Simulation summary

| Crystal | Symmetry | Functional | Result |
|---|---|---|---|
| magnesium mercury sulfide Mg3HgS4 | #215 | LC-ωPBE | calculated smallest direct gap 8.029 eV |
| Hg3Be2Se4Te | #44 | PET-OMAD-S (machine-learned potential) | formation energy -0.35 eV/atom |